Simulation summary

NaHF2 (sodium bifluoride) (R-3m) (at 6 GPa) was studied in LDA, where its frequency of the lowest Γ-point optical mode (negative values denote imaginary frequencies) equals 199.0 cm-1.